DFT results

KNa2Au3SbAs [R3m] / HSE06 / highest zone-centre vibration of the computed cell: 224.1 cm⁻¹ / energy of mixing from KNa2Au3As2 and KNa2Au3Sb2 in the R-3m structure: 3.620 meV/atom
Zn3NF3 [Pm-3m] / r²SCAN+D3(BJ) / formation energy: -1.68 eV per atom
BaIr [R-3m], at p = 4 GPa / HSE06 (remark: doubtful) / magnetic moment: 0.03 μB per atom
CuNb2S5O [P1], +3% uniaxial strain parallel to [010] / r2SCAN / density of states within about 0.2 eV of the Fermi level: 0.289 states/eV per atom / energy relative to the unstrained cell: 3.076 meV/atom / uniaxial stress, positive in tension: 1.523 GPa